Computed values

SiC (P6₃mc, No. 186), one Si atom in place of C at a (4,4) stacking fault (quadruple Shockley type) on the (0001) plane, 4H polytype, Zhdanov symbol read towards the Si-terminated face, charge state q = 0
functional: r2SCAN (VASP)
remark: not checked against measurements
segregation energy at the site closest to the fault plane (relative to the bulk cubic site, negative if bound): 0.034 eV
segregation energy at the most favorable site near the fault (relative to the bulk cubic site, negative if bound): 0.007 eV

Au (Fm-3m), Ti on Au's site at the intrinsic stacking fault on (111)
functional: PBEsol on r2SCAN geometries
remark: not checked against measurements
ΔE_seg (site adjacent to the fault plane, nearest position, negative = segregation favored): 0.075 eV
segregation energy at the lowest-energy site near the fault (negative = bound): 0.004 eV

substitutional Pt at the Ni site 1.4 Å below the Al-terminated NiAl(100) surface
functional: BEEF-vdW on rescaled rev-vdW-DF2 geometries
remark: the same calculation in rev-vdW-DF2 missed its lab check on pure metals
E_seg (vs. equivalent site 4.3 Å deep, negative when this site is preferred): -0.14 eV

Ru (P6₃/mmc, No. 194), Mg substituting for Ru at the (101̄1) coherent twin boundary
functional: RPBE on r2SCAN geometries
remark: not checked against measurements
ΔE_seg (smaller-volume site in the fault plane, negative = segregation favored): -0.126 eV
segregation energy at the lowest-energy site near the fault (negative = bound): -0.199 eV

Ga in place of one Ir atom 0.8 Å below the Si-terminated IrSi(011) surface, axes b < a < c, Ga relaxes off the site
functional: RPBE on rescaled rev-vdW-DF2 geometries
remark: the same calculation in rev-vdW-DF2 missed its lab check on pure metals; reference state: a whole plane shifted sideways, so it may depend on the slab's size
E_seg (vs. equivalent site 3.5 Å deep, negative when this site is preferred): -0.46 eV

MnP-type RhSi(011) slab with one I-for-Si substitution 1.4 Å from its Si-terminated surface, crystal axes b, a, c in order of increasing length
functional: r2SCAN+rVV10 on rescaled rev-vdW-DF2 geometries
remark: the same calculation in rev-vdW-DF2 missed its lab check on pure metals; metastable, as the impurity lies over 1 eV lower away from the site; reference state: a whole plane shifted sideways, so it may depend on the slab's size
E_seg (vs. equivalent site 4.2 Å deep, negative when this site is preferred): -0.13 eV

GaN (P6₃mc, No. 186), silicon at a substitutional gallium site at the extrinsic stacking fault on the (0001) plane, charge state +1
functional: r2SCAN
remark: not checked against measurements
dopant segregation energy at the site closest to the fault plane, taken from the side of the polar fault with the lower dopant energy, negative values meaning segregation is favored: 0.094 eV
dopant segregation energy at the most favorable site near the fault, taken from the side of the polar fault with the lower dopant energy, negative values meaning segregation is favored: 0.008 eV

Cu (Fm3̄m, No. 225), Nb substituting for Cu at the unstable stacking fault for 1/6[112̄] slip on (111)
functional: r2SCAN
remark: not checked against measurements
ΔE_seg (site adjacent to the fault plane, nearest position, negative = segregation favored): -0.057 eV
change in fault energy per 1% of sites, estimated for a dilute random solid solution: -2.6 mJ/m²

GaSb (F4̄3m, No. 216), Ca_Ga at the (111) intrinsic stacking fault, charge state -1
functional: r2SCAN
remark: not checked against measurements
dopant segregation energy at the site closest to the fault plane, taken from the side of the polar fault with the lower dopant energy, negative values meaning segregation is favored: -0.148 eV

Rh (Fm3̄m, No. 225), Be_Rh at the (111) intrinsic stacking fault
functional: PBEsol on r2SCAN geometries
remark: not checked against measurements
ΔE_seg (site adjacent to the fault plane, nearest position, negative = segregation favored): -0.185 eV

Ta (Im3̄m, No. 229), Ta vacancy at the (112) coherent twin boundary, after shear displacement parallel to the boundary plane, starting from the ideal structure
functional: RPBE on r2SCAN geometries
remark: not checked against measurements; the reference site may not be converged; may be too low, as whole planes slid
ΔE_seg (site adjacent to the fault plane, nearest position, negative = segregation favored): -0.008 eV
segregation energy at the lowest-energy site near the fault (negative = bound): -0.372 eV

GaAs (F4̄3m, No. 216), calcium at a substitutional gallium site at the extrinsic stacking fault on the (111) plane, charge state -1
functional: HSE06 on r2SCAN geometries (VASP)
remark: not checked against measurements; uncertain by about 0.005 eV from the potential step across the fault
dopant segregation energy at the site closest to the fault plane, taken from the side of the polar fault with the lower dopant energy, negative values meaning segregation is favored: -0.097 eV
dopant segregation energy at the most favorable site near the fault, taken from the side of the polar fault with the lower dopant energy, negative values meaning segregation is favored: -0.101 eV